| Compound | Symmetry | Case | Functional | Remark | Result |
|---|---|---|---|---|---|
| tetragonal Ta4Nb5Rh intermetallic | P4/mmm, #123 | (110) surface plane, 9.2 Å thick layer | PBEsol | - | DOS near E_F (about ±0.2 eV) 1.176 states/eV per atom |
| monoclinic In4Bi intermetallic | C2/m, #12 | (001) surface plane, 16.5 Å thick layer | LDA | doubtful | DOS near E_F (about ±0.2 eV) 0.457 states/eV per atom |
| trigonal gadolinium aluminum silicide (GdAl2Si2) | P-3m1, #164 | (11-20) surface plane, 8.3 Å thick layer | EV93 | - | DOS near E_F (about ±0.2 eV) 0.523 states/eV per atom; near-E_F spin polarization 2.75 %; largest on-site spin moment 6.853 μB |
| CoPt2Cu intermetallic | - | slab model of the (110) surface, approximately 8 Å thick, with Ir on the outermost Co sites | r2SCAN | - | DOS near E_F (about ±0.2 eV) 0.804 states/eV per atom; near-E_F spin polarization -33.98 %; largest on-site spin moment 2.234 μB |
| HfTiGe | I4/mmm | (001) surface, 22.1 Å film | r2SCAN+SOC | - | DOS near E_F (about ±0.2 eV) 0.870 states/eV per atom |
| rhombohedral Ta2Nb5 intermetallic | R-3m, #166 | - | PBEsol | - | DOS near E_F (about ±0.2 eV) 1.401 states/eV per atom |
| Ga2SbS4 | I4/m | (100) surface, 7.2 Å film | PBEsol | - | DOS near E_F (about ±0.2 eV) 0.644 states/eV per atom |
| trigonal Ru3Ir2Ni intermetallic | P3m1, #156 | - | SOGGA | - | DOS near E_F (about ±0.2 eV) 1.077 states/eV per atom |
| tetragonal HfCu4Zn4 intermetallic | I4/mmm, #139 | - | r2SCAN+SOC | - | DOS near E_F (about ±0.2 eV) 0.289 states/eV per atom |
| hexagonal YZrCu2Ga2 intermetallic | P-6m2, #187 | - | PBEsol | - | DOS near E_F (about ±0.2 eV) 0.745 states/eV per atom; G_Hill 59.11 GPa; E_Hill 149.3 GPa; c11 212.1 GPa; c12 64.75 GPa; c13 72.80 GPa |
| scandium germanide (ScGe) | - | slab model of the (001) surface, approximately 10 Å thick, with Y on the outermost Sc sites | r2SCAN-L | - | DOS near E_F (about ±0.2 eV) 0.740 states/eV per atom |
| tetragonal Hf2Co2Au intermetallic | P4/mbm, #127 | - | r2SCAN | - | DOS near E_F (about ±0.2 eV) 0.899 states/eV per atom |
| orthorhombic hafnium titanium nitride (HfTi2N) | Cmmm, #65 | (100) surface plane, 9.1 Å thick layer | r2SCAN | - | DOS near E_F (about ±0.2 eV) 0.743 states/eV per atom |
| tetragonal barium palladium aluminum silicide (BaPdAlSi2) | I-4m2, #119 | - | r2SCAN | - | DOS near E_F (about ±0.2 eV) 0.277 states/eV per atom |
| tetragonal Ca2Mg3Y intermetallic | P4/mmm, #123 | - | OFR2 | - | DOS near E_F (about ±0.2 eV) 0.975 states/eV per atom |
| TiCuGeSi | P4/nmm | (100) surface, 3.6 Å film | HSE06 | - | DOS near E_F (about ±0.2 eV) 0.307 states/eV per atom |
| rhombohedral Co2PtNi3 intermetallic | R-3m, #166 | (0001) surface plane, 18.5 Å thick layer | HSE06 | - | DOS near E_F (about ±0.2 eV) 0.264 states/eV per atom |
| tetragonal Pt5Ag intermetallic | P4/mmm, #123 | (110) surface plane, 9.8 Å thick layer | r2SCAN | - | DOS near E_F (about ±0.2 eV) 1.363 states/eV per atom |
| orthorhombic Ir5Rh intermetallic | Amm2, #38 | (110) surface plane, 5.8 Å thick layer | PBEsol | - | DOS near E_F (about ±0.2 eV) 1.200 states/eV per atom |
| magnesium lanthanum palladium germanide (MgLaPd2Ge2) | - | slab model of the (10-10) surface, around 8 Å in thickness, indices relative to the ordered structure's axes, outermost Pd exchanged for Pt | PBEsol | - | DOS near E_F (about ±0.2 eV) 0.454 states/eV per atom |
| cubic hafnium aluminum nitride (Hf6Al2N) | Fm-3m, #225 | (111) surface plane, 15.0 Å thick layer | r2SCAN+SOC | - | DOS near E_F (about ±0.2 eV) 0.858 states/eV per atom |
| monoclinic Sc5GeSe5 (100) | C2/m, #12 | 11.4 Å thick layer | r2SCAN | - | DOS near E_F (about ±0.2 eV) 0.350 states/eV per atom |
| cubic yttrium indium carbide (Y6In2C) | Fm-3m, #225 | (111) surface plane, 11.2 Å thick layer | optB88-vdW | - | DOS near E_F (about ±0.2 eV) 0.757 states/eV per atom |
| CaPtZn3 intermetallic | - | slab model of the (110) surface, ~10 Å thick ({112} of the parent tetragonal lattice), outermost Ca replaced by Ba | HSE06 | doubtful | DOS near E_F (about ±0.2 eV) 0.340 states/eV per atom |